Relaxed structures from a DFT study of interstitial H near the interface of Al2O3 on In0.5Ga0.5As(110)

They can include metastable forms and reference structures, such as a clean host or a free molecule. Learned potentials proposed many of the starting structures, and made any amorphous part.

A periodic cell (Al120As108Ga60H9In48O180, net moment 1 μB), relaxed in HSE06:
525
Lattice="11.849 12.4576 0 -11.849 12.4576 0 0.4713 -0.3127 30.4117" pbc="T T T"
As 1.678 4.122 0.136
As 1.669 16.582 0.139
As 1.651 8.221 0.187
As -4.462 8.252 0.164
As 7.356 8.259 0.185
As 1.6 20.65 0.163
As 1.648 12.427 0.311
As -10.226 12.451 0.276
As -4.028 16.599 0.435
As 7.822 16.601 0.434
Ga 3.119 6.181 0.49
Ga 3.108 18.643 0.472
Ga -9.089 10.282 0.636
Ga -2.752 14.373 0.636
Ga 9.079 14.369 0.642
Ga -2.925 6.45 0.655
Ga -2.888 10.028 0.712
Ga 8.939 10.028 0.723
Ga -2.948 18.914 0.663
Ga 2.747 10.288 0.835
As -4.07 12.284 0.813
As 7.752 12.282 0.834
Ga -9.065 14.545 0.849
Ga 2.768 14.545 0.874
H -3.245 12.302 2.086
H 8.576 12.297 2.108
In 0.257 4.096 2.342
In 0.249 16.596 2.346
In -5.772 8.192 2.442
In 0.296 8.202 2.431
As -7.422 10.244 2.421
In 0.279 20.668 2.428
As -1.363 6.165 2.531
In 6.067 8.196 2.475
In -11.676 12.345 2.47
In 0.187 12.346 2.492
In -5.722 16.602 2.501
In 6.126 16.606 2.498
As -1.351 2.017 2.626
As 4.452 6.146 2.588
As -1.374 10.227 2.627
As 4.416 10.24 2.631
As -7.37 14.546 2.618
As -1.316 14.494 2.606
As 4.471 14.557 2.63
As -1.403 18.648 2.557
As 4.45 18.61 2.573
As -1.394 22.688 2.635
In -5.98 12.369 2.676
In 5.851 12.378 2.701
As -4.152 8.174 4.526
Ga -8.772 10.275 4.482
As 1.696 4.08 4.578
Ga -2.766 6.125 4.596
As 1.742 8.187 4.62
As 7.632 8.212 4.594
Ga -2.833 10.279 4.64
As -10.12 12.36 4.603
As -4.185 12.402 4.616
As 1.727 12.368 4.631
Ga -2.8 14.468 4.615
As -4.181 16.533 4.621
As 7.667 16.529 4.618
As 1.694 16.55 4.579
Ga -2.81 18.615 4.635
Ga 3.134 18.582 4.65
As 1.747 20.652 4.605
Ga 3.129 6.116 4.66
Ga 3.072 10.274 4.715
Ga 8.997 10.282 4.654
As 7.603 12.368 4.674
Ga 9.009 14.44 4.652
Ga -8.777 14.471 4.681
Ga 3.066 14.481 4.695
As -7.059 10.287 6.21
In -5.703 8.109 6.621
As -1.474 1.959 6.725
In 0.11 4.046 6.671
As -1.48 6.123 6.714
As 4.46 6.115 6.732
In 0.109 8.198 6.664
In 6.052 8.193 6.695
As -1.48 10.286 6.706
In 0.119 12.362 6.7
In -5.717 12.453 6.719
As -1.484 14.43 6.724
In -5.794 16.5 6.708
In 0.109 16.511 6.672
In 6.055 16.512 6.707
As -1.471 18.596 6.717
As 4.448 18.583 6.736
In 0.12 20.677 6.669
As -1.486 22.745 6.713
In 0.131 24.8 6.696
As 4.462 10.277 6.755
In 6.041 12.367 6.779
As -7.422 14.436 6.763
As 4.441 14.444 6.758
H -7.975 10.262 7.659
As 1.67 4.039 8.784
Ga -2.852 6.113 8.798
Ga 3.052 6.108 8.77
As -4.225 8.195 8.78
As 1.687 8.191 8.754
As 7.637 8.189 8.784
Ga -2.851 10.271 8.771
Ga 3.063 10.262 8.804
Ga 8.996 10.273 8.785
As 1.691 12.34 8.797
As -10.214 12.372 8.844
Ga -8.812 14.424 8.842
Ga -2.846 14.413 8.818
Ga 3.044 14.427 8.821
Ga 9.007 14.416 8.815
As -4.214 16.485 8.8
As 1.671 16.496 8.784
As 7.634 16.488 8.799
Ga -2.847 18.568 8.796
Ga 3.046 18.57 8.791
As 1.631 20.617 8.807
As -4.231 12.342 8.854
As 7.628 12.35 8.851
Ga -8.94 10.26 9.077
As 4.444 6.094 10.807
In 0.096 8.19 10.836
As -1.516 10.264 10.845
As 4.441 18.547 10.819
As -1.535 1.966 10.933
In 0.094 4.016 10.894
As -1.498 6.102 10.883
In -5.833 8.166 10.864
In 6.03 8.168 10.858
As 4.452 10.252 10.855
In 0.107 12.329 10.89
In -5.857 12.355 10.929
In 6.006 12.353 10.919
In 11.914 12.355 10.931
As -7.45 14.414 10.911
As -1.507 14.398 10.915
As 4.402 14.409 10.9
In -5.83 16.465 10.87
In 0.096 16.47 10.894
In 6.019 16.461 10.87
As -1.523 18.533 10.901
In 0.053 20.623 10.883
As -1.524 22.723 10.862
As -7.408 10.25 10.985
Ga -2.926 6.062 12.927
Ga 3.09 6.09 12.858
As 1.728 8.173 12.88
Ga 3.136 10.236 12.947
Ga -2.975 10.283 12.855
Ga 8.864 10.282 12.863
Ga -2.942 18.502 12.939
Ga 3.083 18.552 12.871
As 1.719 20.632 12.905
As 1.728 4.019 12.954
As 7.573 8.145 12.968
As -4.273 8.152 12.963
As -10.122 12.292 12.976
As -4.332 12.348 13.048
As 1.737 12.291 12.957
As 7.512 12.353 13.049
Ga -8.774 14.385 13.026
Ga -2.902 14.378 12.995
Ga 3.084 14.387 13.015
Ga 8.926 14.395 13.007
As -4.307 16.444 12.999
As 1.73 16.475 12.955
As 7.54 16.467 12.998
Ga -8.719 10.237 13.051
In -0.041 8.164 14.801
As -1.596 10.223 14.844
In -0.05 20.616 14.822
As -1.602 22.679 14.849
In 0.021 12.252 14.927
In 11.852 12.259 14.934
As -1.408 1.956 14.994
In 0.157 4.02 15.042
As -1.519 6.031 14.954
As 4.347 6.086 14.974
As 4.496 10.255 15.043
As -1.394 14.405 14.985
In 0.161 16.476 15.043
As -1.525 18.481 14.959
As 4.346 18.55 14.983
In -5.848 8.121 15.08
In 5.994 8.12 15.074
As -7.347 10.254 15.123
As 4.435 14.387 15.148
In -5.881 16.471 15.123
In 5.971 16.482 15.125
As -7.418 14.38 15.154
In -5.67 12.365 15.371
In 6.17 12.361 15.362
Ga 2.544 6.326 16.66
Ga 2.545 18.79 16.673
Ga -9.106 9.934 16.808
Ga 2.761 9.932 16.762
Ga -2.904 10.237 16.933
Ga 8.938 10.239 16.934
Ga -2.866 6.001 17.029
As -10.188 12.218 16.978
As 1.679 12.216 16.969
Ga -9.041 14.402 17.027
Ga 2.815 14.406 17.026
As -3.969 16.263 16.974
As 7.881 16.268 16.978
Ga -2.871 18.455 17.031
As 1.069 8.196 17.071
As 1.058 20.646 17.094
As -4.27 8.053 17.2
As 7.574 8.052 17.194
As 1.462 4.146 17.322
Ga -2.3 14.222 17.288
Ga 9.547 14.22 17.301
As 1.465 16.605 17.325
As -4.033 12.402 17.449
As 7.805 12.4 17.445
H 3.49 9.492 18.211
O 3.541 6.66 18.255
H -8.398 9.499 18.27
O -1.493 9.994 18.3
H -4.744 16.33 18.273
H 7.099 16.357 18.27
O 3.543 19.125 18.267
O -1.495 22.454 18.296
O -1.117 2.817 18.465
O -1.116 15.268 18.457
O -1.907 17.996 18.848
O -1.905 5.545 18.85
O -8.449 13.929 18.909
O 3.405 13.932 18.912
O -1.357 12.934 19.03
O 10.487 12.939 19.027
Al -0.553 4.423 19.079
O -6.88 16.575 19.119
O 4.974 16.58 19.128
Al -0.555 16.873 19.069
Al -0.837 11.346 19.215
Al 11.012 11.35 19.21
Al -9.737 12.609 19.322
Al 2.116 12.607 19.316
Al 3.809 5.375 19.399
Al 3.854 8.003 19.374
Al 3.814 17.838 19.409
Al 3.852 20.466 19.391
Al -4.791 8.488 19.648
Al 7.06 8.483 19.638
O -6.594 9.108 19.608
O 5.255 9.102 19.594
Al -2.095 9.133 19.747
O -3.775 9.911 19.702
O 8.073 9.908 19.696
Al -2.093 21.59 19.742
O 0.812 11.196 19.774
O 0.81 23.653 19.777
O -3.071 7.694 19.885
O -3.067 20.149 19.875
Al -0.692 1.826 19.956
Al -0.687 14.28 19.951
Al -7.842 15.203 19.976
Al 4.011 15.205 19.982
O -5.559 11.617 20.102
O 6.29 11.617 20.093
O 2.789 4.156 20.219
O -8.608 11.286 20.233
O 3.244 11.277 20.216
O 2.793 16.618 20.224
O 1.106 1.386 20.27
Al -2.855 6.058 20.256
O 2.285 8.384 20.306
O 1.111 13.843 20.267
Al -2.854 18.515 20.254
O 2.286 20.842 20.326
O 0.699 5.734 20.413
O 4.549 6.645 20.412
Al -6.948 10.648 20.408
Al 4.904 10.642 20.392
O -5.92 14.811 20.425
O 5.931 14.814 20.434
Al -5.622 16.531 20.375
Al 6.229 16.534 20.387
O 0.704 18.196 20.425
O 4.551 19.108 20.424
O -4.506 5.43 20.525
Al 1.921 10.114 20.538
O -4.507 17.883 20.518
Al 1.92 22.573 20.544
O -0.904 3.621 20.733
O -0.559 8.566 20.688
O -0.899 16.076 20.724
O -0.56 21.025 20.687
O -1.758 10.769 20.777
O 10.089 10.771 20.77
Al -3.741 11.242 20.775
Al 8.108 11.241 20.767
Al -5.522 13.19 20.779
Al 6.322 13.188 20.776
Al 0.801 7.423 20.883
Al 0.801 19.885 20.892
O -3.791 13.033 21.117
O 8.053 13.03 21.116
O -5.114 7.993 21.425
O 6.735 7.987 21.412
Al 1.658 4.658 21.48
Al 1.665 17.123 21.486
Al -5.952 6.406 21.57
Al 5.895 6.401 21.558
O -1.169 13.674 21.684
O 10.672 13.674 21.685
O -8.306 14.642 21.657
O 3.545 14.649 21.664
Al 1.854 1.823 21.795
Al 1.856 14.286 21.791
O -2.014 5.959 21.868
O -6.452 17.045 21.865
O 5.4 17.052 21.875
O -2.011 18.417 21.865
Al -0.644 9.977 21.981
Al -0.649 22.436 21.977
O 4.996 10.219 22.146
O -6.602 12.911 22.091
O 5.232 12.904 22.079
Al -1.622 4.231 22.236
O 1.217 9.987 22.157
O -6.853 10.232 22.167
Al -2.818 13.907 22.236
Al 9.023 13.904 22.238
Al -1.607 16.693 22.229
O 1.211 22.447 22.16
O -4.086 10.534 22.414
O 7.767 10.529 22.403
O 1.146 3.241 22.513
O 1.145 15.702 22.512
Al -5.372 9.289 22.581
Al 6.481 9.284 22.568
O -3.076 15.64 22.607
O 8.758 15.635 22.612
O 2.616 5.481 22.709
O 0.579 7.116 22.705
O 2.619 17.943 22.72
O 0.579 19.58 22.714
Al -1.207 7.186 22.993
O -10.431 12.995 22.957
O 1.426 12.998 22.957
Al -7.036 14.477 22.977
Al 4.816 14.469 22.986
Al -1.208 19.645 22.995
O 5.166 6.652 23.136
Al -0.368 12.909 23.055
Al 11.474 12.908 23.055
O 5.169 19.116 23.15
O -1.412 8.915 23.193
O -1.417 21.372 23.188
Al 4.312 5.079 23.314
O -0.791 11.273 23.303
O 11.052 11.272 23.3
Al 4.767 11.648 23.259
Al -7.079 11.664 23.282
Al 4.316 17.54 23.324
O -0.704 4.413 23.717
Al 1.972 9.703 23.726
O -2.893 12.936 23.714
O 8.95 12.931 23.715
O -0.699 16.88 23.716
Al 1.964 22.166 23.728
O 2.892 8.222 23.846
Al 1.965 6.661 23.906
O -5.38 14.494 23.863
O 6.455 14.468 23.876
Al 1.965 19.125 23.916
O 2.893 20.69 23.859
Al -3.878 11.431 23.964
Al 7.964 11.427 23.956
O -7.565 15.919 24.023
O 4.285 15.92 24.028
O 3.204 10.947 24.139
O -8.668 10.971 24.144
Al -4.217 15.817 24.098
Al 7.61 15.794 24.109
O -5.701 8.765 24.209
O 6.153 8.755 24.193
O 6.267 11.736 24.198
O -5.574 11.763 24.22
O 4.096 13.238 24.16
O -7.756 13.252 24.157
Al 0.479 3.022 24.291
Al 0.482 15.491 24.291
O -0.663 1.593 24.359
Al 4.53 7.684 24.399
O -0.654 14.056 24.356
Al 4.529 20.147 24.414
Al -9.497 13.032 24.486
Al 2.355 13.054 24.485
O -1.713 6.735 24.614
Al -1.122 10.073 24.604
O -4.903 17.254 24.649
O -1.714 19.198 24.617
Al -1.129 22.53 24.599
O 6.934 17.241 24.652
O 2.068 2.258 24.947
O 3.607 6.057 24.896
O 0.705 9.724 24.919
O 2.073 14.731 24.949
O 3.607 18.522 24.906
O 0.697 22.181 24.921
O -2.974 10.32 24.968
O 8.871 10.315 24.958
Al -5.769 13.246 25.233
Al -2.318 13.785 25.222
Al 9.52 13.776 25.223
Al -0.6 5.363 25.253
Al 6.024 13.184 25.261
O -3.009 15.42 25.345
O 8.829 15.409 25.349
Al -0.601 17.828 25.257
O 0.916 6.426 25.384
O 0.916 18.889 25.393
Al -8.147 15.265 25.549
Al 3.705 15.285 25.561
O 0.257 3.867 25.849
Al -5.289 8.522 25.921
Al 6.559 8.524 25.908
O 0.254 16.331 25.851
Al -8.551 11.053 25.995
Al 3.323 11.064 25.981
O 2.06 12.3 26.041
O -4.096 12.993 25.952
O 7.728 12.969 25.953
O -4.314 7.028 26.076
Al -2.564 7.048 26.145
O -7.02 8.192 26.143
O 4.826 8.196 26.121
O -9.804 12.295 26.053
O -4.315 19.49 26.078
Al -2.566 19.513 26.149
O -6.939 11.404 26.321
O 4.93 11.485 26.307
O -6.809 14.288 26.318
O 5.022 14.296 26.33
Al -4.989 17.791 26.286
Al 6.857 17.788 26.286
O -1.068 10.333 26.381
O -1.079 22.794 26.375
Al 3.79 5.635 26.624
Al 3.789 18.102 26.635
O 3.007 4.006 26.717
O -1.637 5.667 26.748
O 3.002 16.477 26.726
O 2.528 9.74 26.824
Al 0.663 9.969 26.772
Al -2.857 10.115 26.79
Al 8.985 10.121 26.782
O -1.641 18.13 26.752
O 2.509 22.185 26.839
Al 0.647 22.426 26.775
O -4.702 9.826 26.947
O 7.142 9.84 26.92
O -1.739 13.914 26.868
O 10.097 13.902 26.872
O 5.378 5.459 27.064
Al 1.195 6.839 27.133
O 5.378 17.915 27.069
Al 1.188 19.303 27.143
Al 1.338 3.686 27.239
Al -2.854 15.531 27.153
Al 8.99 15.531 27.153
Al 1.334 16.156 27.245
O -2.387 8.384 27.273
O -2.398 20.849 27.279
O 2.91 6.986 27.421
O 2.904 19.446 27.433
Al 3.745 8.591 27.508
O -4.116 16.778 27.48
O 7.735 16.783 27.482
Al 3.737 21.049 27.521
O 0.316 8.296 27.578
O 0.296 20.754 27.58
Al -6.099 10.734 27.7
Al 5.76 10.755 27.682
Al -3.922 12.819 27.716
Al 7.924 12.823 27.715
O 0.95 2.001 27.82
Al -10.088 12.8 27.841
Al 1.768 12.808 27.817
O 0.957 14.464 27.814
O 0.761 5.288 27.937
O 0.751 17.752 27.945
O -2.764 11.495 27.965
O 0.51 11.487 27.952
O 9.075 11.492 27.97
O 0.493 23.937 27.958
Al -6.874 13.681 28.06
Al 4.967 13.69 28.073
Al -0.757 1.879 28.237
O -8.442 13.031 28.228
O 3.401 13.034 28.248
Al -0.749 14.344 28.236
O -1.439 3.529 28.309
Al -0.973 5.226 28.331
O -5.559 12.347 28.271
O 6.289 12.357 28.286
O -3.789 14.463 28.27
O 8.053 14.467 28.269
O -1.438 15.99 28.313
Al -0.984 17.69 28.339
O -7.121 9.591 28.522
O 4.75 9.598 28.474
Al -1.173 8.266 28.607
Al -1.187 20.727 28.616
Al -1.115 11.502 28.769
Al 10.719 11.499 28.778
Al -4.886 15.785 28.851
Al 6.96 15.791 28.851
O -6.403 15.032 29.009
O 5.442 15.044 29.017
O -1.317 6.617 29.334
O -1.342 19.077 29.342
O -1.258 9.83 29.468
O -1.137 13.188 29.487
O 10.693 13.187 29.493
O -1.275 22.287 29.482
H 4.667 18.351 29.747
H 4.672 5.88 29.758
